According to r2SCAN meta-GGA, fcc Cu Σ9 (114)[1-10] symmetrical tilt grain boundary with C impurity (one solute atom per 1.08 nm²) (remark: only its sign was checked against measurements; the fracture surfaces are metastable) has a Rice-Wang change in work of separation per solute atom, solute at its most stable site on either fracture surface (negative if embrittling) of -0.56 eV and a change in ideal work of separation per area, solute in its most stable free-surface site on either side of -0.08 J/m^2.
According to r2SCAN meta-GGA, F at the fcc Ir Σ5 (210)[001] symmetric tilt GB (one solute atom per 0.83 nm²) (remark: only its sign was checked against measurements; a lower, rearranged form isn't counted; the fracture surfaces are metastable) has a Rice-Wang change in work of separation per solute atom, solute left in its as-cleaved position (negative if embrittling) of -2.49 eV and a work of separation with solute minus that without, per area (solute not moved to another surface site after cleavage) of -0.48 J/m^2.
According to r2SCAN meta-GGA, interstitial B at a Σ5 (310)[001] symmetric tilt grain boundary in C1-structured CoSi2 (one solute atom per 0.89 nm²) (remark: not checked against measurements; the host has moments that may be an artifact; the fracture surfaces are metastable) has a Rice-Wang change in work of separation per solute atom, solute at its most stable site on either fracture surface (negative if embrittling) of -0.01 eV, a change in ideal work of separation per area, solute in its most stable free-surface site on either side of 0.00 J/m^2 and a ΔE_seg,surf vs interstitial site in bulk CoSi2, most stable site on either fracture surface, negative if bound of -2.70 eV.
At the DFT (PBEsol) level, chlorine on the scandium sublattice at the (113)[1-10] symmetric tilt CSL boundary (Σ = 11) in the L1_2 phase of Al3Sc (one solute atom per 1.11 nm²) (remark: not checked against measurements; a lower, rearranged form isn't counted) shows a Rice-Wang change in work of separation per solute atom, solute at its most stable site on either fracture surface (negative if embrittling) of -2.31 eV.
According to RPBE, palladium at the coincidence interface of copper (111) with silicon-terminated 3C-SiC(111) (one solute atom per 0.72 nm², matched at 13:9 surface cells, rotated by 13.9°, SiC strained by -1.4% and -1.4%) (remark: the same calculation in r2SCAN missed its lab check; an idealized interface, with no sites tried inside the SiC; the conductor would break within itself first) has a Rice-Wang change in work of separation per solute atom, solute on the Cu fracture surface (negative if embrittling) of 0.13 eV.
At the r2SCAN meta-GGA level, Ta solute at the Σ9(221)[1-10] STGB in bcc Mo (one solute atom per 0.89 nm²) (remark: only its sign was checked against measurements) shows a Rice-Wang change in work of separation per solute atom, solute at its most stable site on either fracture surface (negative if embrittling) of 0.31 eV and a change in ideal work of separation per area, solute in its most stable free-surface site on either side of 0.06 J/m^2.
According to DFT (PBEsol), hcp-Ru STGB (11-21)[1-100] with F solute (one solute atom per 0.84 nm²) (remark: only its sign in r2SCAN was checked against measurements) has a Rice-Wang change in work of separation per solute atom, solute at its most stable site on either fracture surface (negative if embrittling) of -4.75 eV.
According to r2SCAN meta-GGA, C interstitial at the (011) twin boundary in MnP-type NiSi (one solute atom per 0.66 nm²) (remark: not checked against measurements) has a Rice-Wang change in work of separation per solute atom, solute at its most stable site on either fracture surface (negative if embrittling) of -1.18 eV, a change in ideal work of separation per area, solute in its most stable free-surface site on either side of -0.28 J/m^2 and a ΔE_seg,surf vs interstitial site in bulk NiSi, most stable site on either fracture surface, negative if bound of -1.84 eV.